C dangling bond (backed by three Si, a C adatom over a second-layer C) near the interface of nitrided SiO2 on the polar faces of 4H-SiC, 0.4 Å into the amorphous SiO2 from interface 1, the Si face, (0001), of 4H-SiC against nitrided SiO2 / DFT-HSE06 (remark: one site in one model; one charge is only metastable; this method missed its lab check) / ε(0/-1) − E_VBM, 4H-SiC: 3.19 eV / 0/-1 defect level measured down from the conduction-band bottom of 4H-SiC: -0.06 eV / 0/-1 CTL referenced to the VBM of amorphous SiO2: 5.75 eV / (0/-1) charge transition level below the CBM of amorphous SiO2: 1.72 eV
missing O atom near the interface of Al2O3 with 4H-SiC(0001), 2.2 Å from the C-face 4H-SiC (000-1) interface (interface 2) into the amorphous Al2O3, bonded to 3 Al / HISS (remark: one site in one model; a metastable level in HSE06; includes a wider rearrangement of the stack; the same calculation in HSE06 missed its lab check) / ε(+1/0) − E_VBM, 4H-SiC: 2.16 eV